Calculated properties

MgAlB4 (11-20) (P6/mmm, No. 191) (d_slab = 4.5 Å) was studied in TASK, where its work function Φ equals 4.39 eV.